{"formula": "Zr₄Re₂N", "sg": "Fd3̄m", "xc": "r2SCAN meta-GGA", "net magnetization [μB/atom]": 0.00}
{"formula": "AgIn₂AsS₂", "sg": "I4̄m2", "xc": "G0W0@r²SCAN, with spin-orbit coupling where it matters, at 300 K", "G0W0 electron density-of-states effective mass [m₀]": 0.09}
{"formula": "KIrSi", "sg": "P4/nmm", "xc": "phonons alone in r²SCAN, at 300 K", "remark": "relaxed again to a c axis 13% longer than its try's", "mean free path of conduction electrons at 300 K with the r2SCAN meta-GGA [nm]": 25.6}
{"formula": "CuCdSeI", "sg": "Pna21", "xc": "r²SCAN+rVV10", "K0 [GPa]": 43}
{"formula": "Ag2CuAsSe4", "sg": "I-4", "xc": "Boltzmann equation in r²SCAN", "r2SCAN average phonon linewidth-to-frequency ratio at 300 K [%]": 11.4}
{"formula": "SrCuScTe₃", "sg": "Pnma", "case": "(001) surface plane", "xc": "r2SCAN meta-GGA", "surface energy per unit area [J/m^2]": 0.45}
{"formula": "Zr4Zn2O", "sg": "C2/m", "xc": "linear response in r²SCAN", "λe-ph": 0.81}
{"formula": "GeSeS", "sg": "I2₁2₁2₁", "xc": "r2SCAN meta-GGA", "net magnetization [μB/atom]": 0.00}
{"formula": "MgMnCr₄O₈", "sg": "F4̄3m", "xc": "derived from displacements and Berry phases for the dielectric response (r²SCAN+U)", "average frequency of the IR-active modes [cm⁻¹]": 399}
{"formula": "ZrSi₂O₆", "sg": "C2/c", "xc": "r²SCANh", "theoretical energy gap [eV]": 5.63}
{"formula": "Hf(SO4)2", "sg": "Pnma", "xc": "a fit to the RPA's screening (on r²SCAN's bands)", "reciprocal screening length [Å⁻¹]": 1.40}
{"formula": "Bi₂PdO₄", "sg": "P4/ncc", "xc": "r2SCAN meta-GGA", "heat of formation [eV per atom]": -1.10}